Simulation summary

Within r2SCAN and r2SCAN+rVV10, trigonal Sr2CaTe3 (P-3m1) is found to have a high-frequency relative permittivity of 5.56, an ε_0 − ε_∞ of 4.98, an index of refraction (n) of 2.36, a birefringence of 0.000, a below-bandgap Fresnel reflectance of 0.164 and an optical polarizability of 30.5 Å³ per formula unit.

triclinic CaSn2O5 (P-1) was studied in r2SCAN meta-GGA, where its square root of the a-axis mean-square displacement of O at 298 K equals 0.085 Å, its root-mean-square displacement of oxygen atoms along b at 298 K equals 0.097 Å and its root-mean-square displacement of oxygen along the c axis at 298 K equals 0.091 Å.

tetragonal Zn2TeS (P-4m2) was studied in r2SCAN meta-GGA, where its average frequency weighted by the Zn partial VDOS equals 141 1/cm, its average frequency weighted by the Te partial VDOS equals 124 1/cm and its average frequency weighted by the S partial VDOS equals 246 1/cm.

alpha-NaVO3 (at 300 K) was studied in r2SCAN meta-GGA, where its frequency at which the normalised accumulated lattice thermal conductivity reaches 50% equals 105 1/cm and its frequency at which the normalised accumulated lattice thermal conductivity reaches 90% equals 793 1/cm.

Within r2SCAN+rVV10 and r2SCAN, DyCo(CN)6·4H2O (Cmcm) is found to have an averaged LO-phonon energy E_LO of 44 meV.

Within r2SCAN+U, cubic BaSrMnWO6 (F-43m) is found to have a ΔE_f of -2.8 eV per atom.

Within HSE06 hybrid DFT, the O 1s core level of monoclinic Ba2ZnO3 (C2/c) is found to have a binding energy below the valence band edge of 526.24 eV.

Within r2SCAN meta-GGA, BaFe2OS2 (Pmmn) is found to have a magnetization M of 0.0 μB/atom.

Within HSE06 with spin–orbit coupling, negative charge carriers (e⁻) in trigonal Ca3TeSe2 (P-3m1) is found to have a thermopower at 300 K for a doping level of 1e+18 cm⁻³ of -485 μV K⁻¹, a thermopower at 300 K for a doping level of 1e+19 cm⁻³ of -290 μV K⁻¹, a thermopower at 300 K for a doping level of 1e+20 cm⁻³ of -116 μV K⁻¹ and a thermopower at 300 K for a doping level of 1e+21 cm⁻³ of -31 μV K⁻¹.

P-type transport in triclinic Al11O15N (P1) was studied in r2SCAN with spin–orbit coupling, where its largest ratio of power factor to scattering time at 300 K equals 12 ×10¹⁰ W/(m K² s), its largest ratio of power factor to scattering time at 600 K equals 15 ×10¹⁰ W/(m K² s) and its largest ratio of power factor to scattering time at 900 K equals 17 ×10¹⁰ W/(m K² s).

triclinic GaPSeS3 (P1) was studied in r2SCAN meta-GGA, where its maximum polar LO phonon wavenumber equals 566 1/cm.

Bi2Al4O9 (Pbam) was studied in r2SCAN meta-GGA, where its hole Fröhlich polaron binding energy equals 260 meV and its electron Fröhlich polaron binding energy equals 134 meV.

tetragonal Sr3AlO4F (I4/mcm) was studied in r2SCAN meta-GGA, where its mean ε_∞ equals 3.20, its average static dielectric constant equals 17.7, its mean energy ⟨ħω⟩ of the polar phonon modes equals 49 meV and its mean phonon frequency equals 37 meV.

Te2Se (P63mc) was studied in r2SCAN+rVV10, where its distance to the convex hull equals 56 meV/atom, its atomisation energy per atom equals 2.53 eV per atom, its mass per unit volume equals 6.07 g/cc and its formation energy per atom including spin-orbit coupling equals 0.046 eV per atom.

Within r2SCAN+U, CoVO4 (Cmcm) is found to have a specific heat at constant volume at 298 K of 0.586 kJ/(kg K).

Within r2SCAN meta-GGA, Ca4P2O (I4/mmm) is found to have a root-mean-square displacement of Ca along one axis at 0 K of 0.055 Å, a root-mean-square displacement of P along one axis at 0 K of 0.055 Å and a root-mean-square displacement of O along one axis at 0 K of 0.064 Å.

Within r2SCAN meta-GGA, rhombohedral Ba2Zr7O16 (R-3) is found to have a static ε_r of 22.

BaPt5 (P6/mmm) was studied in r2SCAN meta-GGA, where its electron-phonon coupling strength equals 0.31, its Σλ_ν/λ for the three lowest phonon branches (ν = 1–3) equals 28 %, its critical temperature for superconductivity equals 0.00 K, its superconducting critical temperature T_c (anisotropic calculation) equals 0.00 K, its phonon-enhanced Sommerfeld coefficient equals 9.4 mJ/(K² mol of formula units) and its electronic density of states N(E_F) for both spin directions equals 0.51 per eV per atom.

Within HSE06 with spin–orbit coupling, negative charge carriers (e⁻) in dzharkenite (FeSe2) is found to have a largest ratio of power factor to scattering time at 300 K of 2.6 ×10¹⁰ W/(m K² s), a largest ratio of power factor to scattering time at 600 K of 7.2 ×10¹⁰ W/(m K² s) and a largest ratio of power factor to scattering time at 900 K of 13 ×10¹⁰ W/(m K² s).

vacancy-ordered double perovskite Rb2PdBr6 was studied in r2SCAN with spin–orbit coupling (remark: The undoped crystal's own electrons and holes change the coefficient by 10 μV/K or more up to 10¹⁹ per cm³ at 600 K and up to 10²⁰ at 900 K, and the second set's often at heavier doping and lower temperature too. Those values, of which some even have their sign reversed, hang on the gap, and on giving electrons and holes the same relaxation time. r2SCAN usually makes a gap too narrow. HSE06 gives these bands a gap of 1.22 eV), where its intrinsic S at 300 K equals -486 μV K⁻¹, its intrinsic S at 600 K equals -253 μV K⁻¹ and its intrinsic S at 900 K equals -182 μV K⁻¹.

Within r2SCAN meta-GGA, monoclinic Ga2Al2GeO8 (C2/m) (remark: without LO-TO splitting) is found to have a maximum zone-center phonon frequency (no LO-TO splitting) of 845 1/cm.

Within r2SCAN with spin–orbit coupling, p-type transport in rhombohedral HgGa4P4Se (R3m) (remark: The undoped crystal's own electrons and holes change the coefficient by 10 μV/K or more up to 10¹⁸ per cm³ at 900 K, and the second set's often at heavier doping and lower temperature too. Those values hang on the gap, and on giving electrons and holes the same relaxation time. r2SCAN usually makes a gap too narrow. HSE06 gives these bands a gap of 1.53 eV) is found to have a thermopower at 600 K for a doping level of 1e+18 cm⁻³ of 542 μV K⁻¹, a thermopower at 600 K for a doping level of 1e+19 cm⁻³ of 346 μV K⁻¹, a thermopower at 600 K for a doping level of 1e+20 cm⁻³ of 172 μV K⁻¹ and a thermopower at 600 K for a doping level of 1e+21 cm⁻³ of 65 μV K⁻¹.

Within r2SCAN meta-GGA, monoclinic K3VO3S (P21/m) is found to have a hole Fröhlich coupling constant of 15.7 and an averaged LO-phonon energy E_LO of 33 meV.

Negative charge carriers (e⁻) in cubic ZnO (F-43m) was studied in HSE06 with spin–orbit coupling, where its thermopower at 900 K for a doping level of 1e+18 cm⁻³ equals -458 μV K⁻¹, its thermopower at 900 K for a doping level of 1e+19 cm⁻³ equals -264 μV K⁻¹ and its thermopower at 900 K for a doping level of 1e+20 cm⁻³ equals -103 μV K⁻¹.